Task: estimate the r2SCAN with HSE06 band edges result for a C-for-N substitution in orthorhombic tantalum(V) nitride (4c site, 4-fold coordinated by tantalum, average site–Ta distance 2.14 Å) (remark: a lower state may be missing; a further charge may be stable; a charge may not be stable; this method missed its lab check).
Answer: highest stable charge 5 e and lowest stable charge -1 e

Q: What does DFT-HSE06 give for free-standing 2H-WS2 monolayer with Ge at the W site?
A: The highest stable charge is 1 e and the lowest stable charge is -2 e.

Task: estimate the DFT-HSE06 result for interstitial Ti in monoclinic arsenic triselenide [P21/c] (remark: a lower state may be missing; a further charge may be stable; this method missed its lab check).
Answer: highest stable charge 3 e and lowest stable charge -2 e

Q: What does r2SCAN with HSE06 band edges give for a Ru-for-Zr substitution in tetragonal zirconia (remark: a further charge may be stable)?
A: The highest stable charge is 4 e and the lowest stable charge is -4 e.

Q: What does r2SCAN with HSE06 band edges give for an As-for-O substitution in rhombohedral barium titanate (remark: a further charge may be stable; this method missed its lab check)?
A: The highest stable charge is 5 e and the lowest stable charge is -1 e.

Q: What does r2SCAN with HSE06 band edges give for interstitial As in ferroelectric lithium tantalate (remark: a lower state may be missing)?
A: The highest stable charge is 5 e and the lowest stable charge is -3 e.

Q: What does DFT-HSE06 give for a C-for-Dy substitution in cubic dysprosium oxide (at the 24d position, 6 × O at ⟨d⟩ = 2.28 Å) (remark: a further charge may be stable; this method missed its lab check)?
A: The highest stable charge is 1 e and the lowest stable charge is -3 e.

Task: estimate the r2SCAN with HSE06 band edges result for a Ti substitutional in cubic diamond (carbon) (remark: this method missed its lab check).
Answer: highest stable charge 1 e and lowest stable charge -1 e

Task: estimate the DFT-HSE06 result for an As-for-Al substitution in gallium aluminum nitride GaAl7N8 [Cm] (ordered alloy, Wyckoff position 2a, coordinated by 4 N at an average distance of 1.90 Å) (remark: a further charge may be stable).
Answer: highest stable charge 2 e and lowest stable charge -2 e

Q: What does DD-RSH-CAM give for interstitial F in h-boron nitride [P63/mmc] (remark: a lower state may be missing; a further charge may be stable; this method missed its lab check)?
A: The highest stable charge is 1 e and the lowest stable charge is -1 e.

Q: What does DD-RSH-CAM give for interstitial N in zincblende boron arsenide (remark: a lower state may be missing; this method missed its lab check)?
A: The highest stable charge is 1 e and the lowest stable charge is -1 e.

Q: What does r2SCAN+rVV10 with HSE06 band edges give for H on S's site in wurtzite CdS [P63mc] (remark: this method missed its lab check)?
A: The highest stable charge is 1 e and the lowest stable charge is -1 e.

Q: What does DD-RSH-CAM give for interstitial F in ZnTe [F-43m] (remark: a lower state may be missing; this method missed its lab check)?
A: The highest stable charge is 1 e and the lowest stable charge is -1 e.

Q: What does r2SCAN with HSE06 band edges give for interstitial Au in β-gallium oxide [C2/m] (remark: a lower state may be missing; a further charge may be stable)?
A: The highest stable charge is 3 e and the lowest stable charge is 1 e.

Task: estimate the DD-RSH-CAM result for interstitial Si in gallium nitride (GaN) (remark: a further charge may be stable; a lower state may be missing; this method missed its lab check).
Answer: highest stable charge 4 e and lowest stable charge 0.00 e

Q: What does DFT-HSE06 give for a N-for-S substitution in CdI2-type hafnium disulfide (remark: a further charge may be stable; not checked against measurements)?
A: The highest stable charge is 0.00 e and the lowest stable charge is -1 e.